Nb3In (Pm-3n), Ta substituting for In, 1 in 8 / mBEEF / density of states within about 0.4 eV of the Fermi level 1.133 states/eV per atom
rhombohedral V3Mo3Sn2 (No. 155), neutral molybdenum antisite on the tin site, 32-atom cell / mBEEF / density of states within about 0.4 eV of the Fermi level 0.619 states/eV per atom
B11 TiAg (No. 129), gold on the titanium site, 1 in 16 / DFT-HSE06 / density of states within about 0.4 eV of the Fermi level 0.397 states/eV per atom
Cu2Sb2Se5, neutral Sb vacancy in a sheet, 36-atom cell / r2SCAN+SOC / density of states within about 0.4 eV of the Fermi level 0.448 states/eV per atom
tetragonal La3Cu4Al4 (No. 121), cobalt on the copper site, 1 in 12 / DFT-HSE06 / density of states within about 0.4 eV of the Fermi level 0.477 states/eV per atom
rhombohedral La8As3PSe4 (No. 166), bromine on the selenium site (site 1 of 2), 1 in 8 / DFT-PBEsol / density of states within about 0.4 eV of the Fermi level 0.449 states/eV per atom
TaPbS2 (Cmcm) / DFT-r2SCAN / density of states within about 0.4 eV of the Fermi level 0.341 states/eV per atom
trigonal SnPt3Se8 (No. 164), indium on the platinum site (site 1 of 2), 1 in 9 / optB88-vdW / density of states within about 0.4 eV of the Fermi level 0.193 states/eV per atom
cubic CaPtPdIn (No. 216), cadmium on the calcium site, 1 in 8 / r2SCAN+SOC / density of states within about 0.4 eV of the Fermi level 0.423 states/eV per atom
tetragonal AgGaSn2 (No. 123) / HISS / density of states within about 0.4 eV of the Fermi level 0.311 states/eV per atom
SrRh6SbAs3 (P-6m2), neutral As-on-Rh antisite (4-fold site), 33-atom cell / r2SCAN+SOC / density of states within about 0.4 eV of the Fermi level 0.484 states/eV per atom
ZrSi2 (C2/c), In substituting for Zr, 1 in 10 / DFT-PBEsol / density of states within about 0.4 eV of the Fermi level 0.299 states/eV per atom
tetragonal Y2BiO2 (No. 139), hafnium on the yttrium site, 10% Hf / HISS / density of states within about 0.4 eV of the Fermi level 0.104 states/eV per atom
Mg12AuIn3 (P4/mmm), Tl substituting for In (site 1 of 2), 1 in 6 / DFT-PBEsol / density of states within about 0.4 eV of the Fermi level 0.429 states/eV per atom
orthorhombic BaLa2Ru6Sb6 (No. 69) / DFT-PBEsol (remark: doubtful: it relaxed to a cell whose proportions differ from the given one's by over 8%) / density of states within about 0.4 eV of the Fermi level 0.534 states/eV per atom / energy of mixing from BaRu2Sb2 and LaRu2Sb2 in the I4/mmm structure 13.73 meV/atom
rock-salt InAs (No. 225), bismuth on the indium site, 1 in 16 / DFT-PBEsol / density of states within about 0.4 eV of the Fermi level 0.521 states/eV per atom